First-principles data

vdW-DF predicts that Cd3ZnHgSe4Te [Cm] (remark: doubtful: it includes the strain energy of another functional's geometry) has a ΔH$_f$ of -0.51 eV per atom.
LDA gives Hf$_5$Ru$_3$ [No. 123] a ΔH$_f$ of -0.57 eV per atom.
PET-OMat-S+D3(BJ) (machine-learned potential) predicts that ZnSbI [No. 63] has a ΔH$_f$ of -0.39 eV per atom.
PBEsol predicts that V$_3$MoCu$_4$Al$_4$ [No. 107] has a ΔH$_f$ of -0.20 eV per atom.